Calculated properties

formula & space group & functional & remark & ΔEf [eV atom⁻¹] \\
\hline
Mo3VS8 & Cmcm & r2SCAN+SOC & doubtful: it includes the strain energy of another functional's geometry & -0.99 \\
ordered Mg₀.₅Zn₀.₅Te₀.₂₅S₀.₇₅ & Cm & MACE-MPA-0 (machine-learned potential) & - & -0.99 \\
Ti6Al2P & P-62m & DFT-PBEsol & - & -0.58 \\
Au4 In3 Sn3 & P3m1 & BEEF-vdW & doubtful: it includes the strain energy of another functional's geometry & -0.11 \\